Calculated properties

With rev-vdW-DF2, we obtain for splitting of CHNH* into co-products CH* and NH* on the (10-11) face of ruthenium (remark: not checked against measurements) a reaction energy at infinite separation of the adsorbed species of -1.14 eV. Calculations on bis(ethylcyclopentadienyl)ruthenium adsorbed on a full inhibitor layer of bis(dimethylamino)dimethylsilane (bound by SiMe2(NMe2)2 → SiC6H17N2* + ½ H2; 2.0 per nm²) on bare Mo(110) (1.54 nm² cell) with transition-state theory on rev-vdW-DF2//r²SCAN+rVV10 (remark: not checked against measurements; with estimated vibrations) yield an Arrhenius activation energy of molecular desorption at 250 °C of 0.57 eV, a log10 of the molecular desorption rate constant in s⁻¹ at 150 °C of 11.4 and a log10 of the molecular desorption rate constant in s⁻¹ at 250 °C of 12.8. Calculations on the reaction Hacac → acac* + H* (by O-H scission; Hacac = acetylacetone (enol)) on a-HfO2 with a surface OH coverage of 6.7 per nm² (at a gas pressure of 10 Pa, in a 1.19 nm² simulation cell) with transition-state theory on ωB97M-V//r²SCAN+rVV10 (remark: r2SCAN+rVV10 missed its lab check on sticking probabilities; one patch of a glass that a learned potential made; the product can fall back, so it assumes a further step that takes 1 s; with estimated vibrations) yield a base-10 logarithm of the per-site net rate in s⁻¹ at 150 °C, assuming no competing reactions of -1.9, a base-10 logarithm of the per-site net rate in s⁻¹ at 250 °C, assuming no competing reactions of -2.0, a base-10 logarithm of the per-site net rate in s⁻¹ at 350 °C, assuming no competing reactions of -3.8 and a base-10 logarithm of the per-site net rate in s⁻¹ at 450 °C, assuming no competing reactions of -5.2. Calculations on aq. HO2⁻ oxidation of Ge(GeH3)2(OH)-SiH3 (Ge-Si bond, cluster model for SiGe) (3 more waters included explicitly, 1 mol dm⁻³ etchant, oxidation proceeds stepwise) with ωB97M-V/SMD//B3LYP-D4 (remark: this method missed its lab check; the change with temperature is unreliable; a lower path may exist; ωB97M-V's barriers for Ge and SiGe are far above those from measured etch rates) yield a largest free energy barrier at 80 °C measured from the reactants or any preceding minimum of 39.4 kJ/mol and a log10 of the Eyring rate constant per bond (s⁻¹) at 80 °C and 1 M etchant of 7.0. With RPBE//rev-vdW-DF2, we obtain for the reaction Ta(N(CH3)2)4* → Ta(N(CH3)2)3* + N(CH3)2* on N-terminated ε-TaN(10-11) (remark: this method puts whole depositions too far uphill) a reaction energy at infinite separation of the adsorbed species of -1.85 eV. With ωB97M-V//PBE0-D3(BJ), we obtain for the gas-phase reaction Ti(NEt2)4 → Ti(NHEt)(NEt2)3 + C2H4 (remark: not checked against measurements) a reaction enthalpy change, ΔH_rxn (298 K) of 70.2 kJ/mol, a reaction Gibbs free energy at 298 K and 1 bar of 18 kJ/mol, a reaction Gibbs free energy at 500 K and 1 bar of -17 kJ/mol and a reaction Gibbs free energy at 700 K and 1 bar of -52 kJ/mol. Calculations on one Al atom on free-standing monolayer 1T-PtS2 with one S vacancy in the upper face with HSE06+rVV10 on r²SCAN+rVV10 geometries (remark: the same calculation in r2SCAN+rVV10 missed its lab check; may not be converged) yield an energy at the top of the pass-through barrier, relative to the atom far from the sheet of -1.85 eV and an energy of the penetration transition state referenced to the adatom on the pristine sheet of -0.18 eV. With LAK on r²SCAN geometries, we obtain for an O atom (bonded to 4 In; 3.04 Å from the defect) at an O vacancy holding one H (charge -1; as H on metal; the missing O was bonded to 4 In; nearest metals Ga at 1.6 Å, In at 2.2 Å, In at 2.3 Å, In at 2.6 Å and In at 3.7 Å) in amorphous In-Ga-O with In:Ga = 3:1 (remark: such values missed their lab check; a learned potential made the glass; it may ionize in a larger cell; metals trap two of the electrons, and in HSE06 such forms are almost never as stable as charge +1) a ¹⁷O QCC (C_Q) of 1.58 MHz. Calculations on Gd/F co-substituted polar orthorhombic ZrO2, Gd at 6.25% of the cation sublattice and F at 3.12% of the anion sublattice (fully relaxed, one Zr30Gd2O62F2 special quasirandom structure (SQS), single-domain, x_1 along the long axis and x_3 along P, with P referenced to fluorite) with r²SCAN+rVV10 (remark: not checked against measurements) yield a second-order elastic constant C44 of 82 GPa, a second-order elastic constant C55 of 82 GPa and a second-order elastic constant C66 of 117 GPa. With DFT (r2SCAN), we obtain for Cl on O's site in amorphous In-Zn oxide (In:Zn = 2:1) (at an O site originally bonded to In at 2.05 Å, In at 2.10 Å, In at 2.20 Å, In at 2.34 Å) (remark: a learned potential made the glass; not checked against measurements; one site in one model; in a larger cell the conduction band may take its electrons; includes a lasting rearrangement of the glass) a (-/+) thermodynamic transition level below the conduction band edge of -1.72 eV. With PBE0-D3(BJ), we obtain for gaseous CH3CCC(CH3)O a molecular dipole of 3.87 D, a highest occupied molecular orbital (HOMO) level of -7.55 eV, a calculated H-L gap of 6.15 eV, an E_ZPE of 246.3 kJ/mol and a standard entropy S° at 298 K of 354 J/(mol K). Calculations on Ta2Te3 (space group #12) (r2SCAN-optimized geometry with lattice parameters b < c < a) with DFT-PBEsol (remark: without dispersion, so weakly bound layers or chains may lie too far apart) yield a ρλ product (constant mean free path, from the direction-averaged conductivity) of 55.4 ×10⁻¹⁶ Ω m². With DFT (r2SCAN), we obtain for an In atom (neighbours O at 2.05, 2.06, 2.06 and 2.07 Å; H at 1.98 Å; nearest metal Zn at 2.98 Å; 1.98 Å from the defect) at interstitial H (charge 0; as H on metal; nearest metals Zn at 1.6 Å, In at 2.0 Å, Zn at 2.5 Å, Zn at 2.7 Å and Ga at 3.0 Å) in amorphous form of InGaZnO4 (remark: a learned potential made the glass; the structure isn't a minimum in HSE06; this form is never the stable one in HSE06) a s contribution to the local spin moment in the PAW sphere of -0.008 electrons, a p-electron spin moment of the atom within its PAW sphere of -0.004 electrons and a local d spin magnetization in the PAW sphere of 0.020 electrons. Calculations on Ge-N scission by HCl at an oxidized Ge nitride surface (aqueous, cluster model Ge(OH)3-NH2) (1 M pre-complexed etchant, +3 explicit H2O, associative route) with ωB97M-V/C-PCM//B3LYP-D4 (remark: this method missed its lab check) yield a ΔG‡ at 25 °C (maximum rise in G from the reactants or any prior on- or off-path minimum) of 36.4 kJ/mol and a log10(k_Eyring/s⁻¹) per bond at 25 °C with 1 mol/L pre-associated etchant of 6.4. With r²SCAN+rVV10, we obtain for MoCl5 adsorbed on bare Pt(111) (1.07 nm² cell) (remark: includes a change of the surface's moments; its electronic state is in doubt) a non-dissociative adsorption energy (negative if bound) of -3.28 eV. With CCSD(T)//PBE0-D3(BJ), we obtain for the gas-phase reaction Mo(CO)5(N2) → Mo(CO)4(N2) + CO a bond dissociation enthalpy, ΔH_298 of 154.4 kJ/mol. Calculations on single Cu atom on free-standing monolayer 1H-MoTe2 with one Te of the top layer substituted by O with RPBE on r²SCAN+rVV10 geometries (remark: the same calculation in r2SCAN+rVV10 missed its lab check) yield a binding strength at the deepest site, measured from the isolated atom (positive if bound) of 0.75 eV, an energy at the top of the pass-through barrier, relative to the atom far from the sheet of 0.20 eV, a ΔE at the most stable site, relative to an adatom on the defect-free sheet of 0.01 eV and an energy of the penetration transition state referenced to the adatom on the pristine sheet of 0.96 eV. With detailed balance with unit sticking on RPBE//rev-vdW-DF2, we obtain for the SiBr2/TiSi(210) adsorption system (Si-terminated surface, crystal axes chosen so that b < c < a) (remark: the same calculation in rev-vdW-DF2 missed its lab check on binding energies) a log10(k_des/s⁻¹) at 200 °C of 0.5, a log10(k_des/s⁻¹) at 300 °C of 3.3 and a log10(k_des/s⁻¹) at 400 °C of 5.3. With DFT (r2SCAN), we obtain for nitrogen-doped t-Hf0.5Zr0.5O2 (P42/nmc), anion-site dopant fraction 9.38%, compensating oxygen-vacancy fraction 4.69% of O sites (σ = 0, single SQS configuration, Hf16Zr16O55N6) (remark: not checked against measurements) a tr(ε∞)/3 of 5.19. Calculations on the gas-phase dissociative ionization e⁻ + GaCl2(NSi2H6) → GaCl2 + NSi2H6⁺ (rearranged) + 2 e⁻ with r²SCAN-D4//ωB97X-D3(BJ) (remark: not checked against measurements) yield a thermodynamic threshold (T = 0 K) of 9.66 eV. Calculations on the reaction Ti(C2H5)CpCl2* → TiCpCl2* + C2H5* on Al-terminated γ-TiAl(110) with r²SCAN+rVV10//rev-vdW-DF2 (remark: the same calculation in rev-vdW-DF2 missed its lab check; the energy of spin polarization is rev-vdW-DF2's; the program warned about an electronic state; the barrier may be far too high, as the path may not begin at the reactant's lowest pose; the slab's lower magnetic state isn't used) yield an activation energy from the adsorbed reactant of 1.42 eV. Calculations on the band of the Si-Cl stretch of Cl bonded to Si (mixed with the motion of the slab's own bonds; one mode per cell) at the reacting site before the step Cl* + H* → HCl(g) (at the two atoms of one dimer (Si-Cl and Si-H)) on Si(001)-2×1 without spectator adsorbates (computational cell 2.4 nm² in area) with rev-vdW-DF2 yield a mean length of the bonds involved in the stretch of 2.098 Å. Calculations on the gas-phase ion-pair formation e⁻ + WF5(OEt) → WF5⁻ + OEt⁺ (rearranged) + e⁻ with ωB97M-V//ωB97X-D3(BJ) (remark: not checked against measurements) yield a thermodynamic threshold (T = 0 K) of 7.66 eV. Calculations on the reaction Si2H6(g) → SiH3* + SiH3* (dissociative adsorption; SiH3 goes to the P atom and SiH3 to the In atom) at the two atoms of one dimer (bare In and bare P) on bare InP(001)(2×4) mixed-dimer surface (slab model with a 2.77 nm² lateral cell) with HSE06-D3(BJ)//r²SCAN+rVV10 (remark: r2SCAN+rVV10 missed its lab check on barriers) yield a ΔE‡ (from the adsorbed state) of 0.87 eV, a saddle-point energy relative to the separated reactants of 0.41 eV, a reverse activation barrier Ea(rev) of 0.61 eV and an effective energy barrier (largest climb from any state to any later state on the path) of 0.87 eV.